Calculated properties

[r2SCAN] NaSrPd6Si in F-43m, No. 216, (331) surface: γ_surf = 1.28 J m-2
[r2SCAN+rVV10] RbLiBa2Th4CO3F12 in Cmme, No. 67: E_form = -3.86 eV/atom
[r2SCAN] RhAl2 in I4/mmm, No. 139: bulk modulus K = 170 GPa
[HSE06 with spin-orbit coupling] anti-Ruddlesden-Popper Sr4Sb2O in I4/mmm: computed band gap = 1.37 eV
[HSE06] ZrTaVIr3Sn2Bi in Cm, No. 8: bulk modulus calculated with the HSE06 hybrid functional = 176 GPa, HSE06 shear modulus G = 71 GPa, E (HSE06) = 188 GPa
[r2SCAN] Au3Zn2Al in P-3m1, No. 164: crystal density = 13.17 g/cc, crystal binding energy relative to isolated atoms = 3.06 eV/atom, Fermi-level density of states = 0.216 per eV per atom
[r2SCAN+rVV10] NaInTe2 in I-42d, No. 122, treated as non-magnetic: E_form = -0.71 eV/atom
[r2SCAN] NaBeN in P4/nmm, neutral N vacancy, N-rich: defect formation enthalpy ΔH_f = 4.11 eV